Simulation summary

BN [Fmm2] / r²SCAN+rVV10 / hole mass parallel to the c-axis: 0.67 m0 / effective mass of holes in the a direction: 0.83 m0 / hole eff. mass (b direction): 1.9 m0
KAgSiAs2 [Cmme] / r²SCAN+rVV10 / effective mass of holes in the a direction: 0.10 m0 / hole eff. mass (b direction): 1.1 m0 / hole mass parallel to the c-axis: 1.5 m0
C4H4N2O3 [P21/c] / r²SCAN+rVV10 / hole mass along an axis tilted 5° from [101]: 2.6 m0 / effective mass of holes in the [10−1] direction: 20 m0
BaHfF6 [Cmme] / r2SCAN / effective mass of holes in the a direction: 1.3 m0 / hole mass parallel to the c-axis: 9.4 m0 / hole eff. mass (b direction): 24 m0
InNpCl5 [C2/c] / r²SCAN+rVV10 / valence-band hole effective mass at an angle of 10° to the reciprocal axis c*: 2.5 m0 / hole eff. mass (b direction): 2.8 m0 / m_h* (10° from a): 8.7 m0
Cu3As4O6F6 [Cm] / r2SCAN / effective mass of holes in the a direction: 2.2 m0 / hole effective mass perpendicular to the ab plane: 8.2 m0 / hole eff. mass (b direction): 9.1 m0
BeGaAlSe4 [I-4] / r2SCAN / in-plane (ab) hole effective mass: 0.87 m0 / hole mass parallel to the c-axis: 0.91 m0
Cd(NH3)2Br2 [C2/m] / r²SCAN+rVV10 / hole mass along an axis tilted 7° from [101]: 1.6 m0 / hole mass along an axis tilted 31° from [10−1]: 2.2 m0 / hole eff. mass (b direction): 2.2 m0
RbAgCl2 [Cmcm] / r²SCAN+rVV10 / hole mass parallel to the c-axis: 0.77 m0 / hole eff. mass (b direction): 3.4 m0 / effective mass of holes in the a direction: 5.7 m0
Li8Sb2Te [Immm] / r2SCAN / effective mass of holes in the a direction: 0.21 m0 / hole eff. mass (b direction): 0.70 m0 / hole mass parallel to the c-axis: 29 m0
AuInO2 [R-3m] / r2SCAN / in-plane (ab) hole effective mass: 0.48 m0 / hole mass parallel to the c-axis: 2.9 m0
Rb3CeF7 [Cm] / r2SCAN / hole eff. mass (b direction): 19 m0 / m_h* (5° from a): 20 m0
K3Tb3ThSe8 [R-3m] / r²SCAN+rVV10 / in-plane (ab) hole effective mass: 0.66 m0 / hole mass parallel to the c-axis: 8.8 m0
Rb2Pm2NpS6 [C2/m] / r²SCAN+rVV10 / hole eff. mass (b direction): 2.8 m0 / effective mass of holes in the a direction: 8.0 m0
Tl3MnBr5 [I4/mcm] / r²SCAN+U+rVV10 / in-plane (ab) hole effective mass: 0.77 m0
KEuP4O12 [P21] / r2SCAN / effective mass of holes in the [10−1] direction: 8.1 m0 / hole eff. mass (b direction): 16 m0 / hole mass along an axis tilted 6° from [101]: 46 m0
Cs2OsBr2Cl4 [I4/mmm] / r²SCAN+rVV10 / in-plane (ab) hole effective mass: 4.7 m0 / hole mass parallel to the c-axis: 3.6 m0
CsCaCo2Cl8 [P-1] / r²SCAN+U+rVV10 / hole mass along an axis tilted 7° from [1−11]: 3.2 m0 / m_h* (25° from a): 28 m0
CuSO4 [P21/m] / r²SCAN+rVV10 / effective hole mass along a direction tilted 15° from the normal to the b–c plane: 5.1 m0 / hole eff. mass (b direction): 5.8 m0 / m_h* (15° from c): 40 m0
CsH2PO2 [Pnma] / r2SCAN / effective mass of holes in the a direction: 3.4 m0 / hole eff. mass (b direction): 11 m0 / hole mass parallel to the c-axis: 23 m0
Zn(IO3)2·2H2O [P-1] / r²SCAN+rVV10 / effective mass of holes at 7° to the b-axis: 1.9 m0 / valence-band hole effective mass at an angle of 9° to the reciprocal axis c*: 3.3 m0 / effective hole mass along a direction tilted 5° from the normal to the b–c plane: 20 m0
C4H12N2O10Se2V2 [P21/c] / r²SCAN+rVV10 / hole eff. mass (b direction): 1.7 m0 / hole mass parallel to the c-axis: 4.5 m0
SrCa2NpN4 [Imma] / r2SCAN / hole mass parallel to the c-axis: 0.64 m0 / hole eff. mass (b direction): 1.2 m0 / effective mass of holes in the a direction: 1.4 m0
AgCrHfS4 [Imma] / r2SCAN / hole eff. mass (b direction): 0.85 m0 / hole mass parallel to the c-axis: 0.95 m0 / effective mass of holes in the a direction: 1.0 m0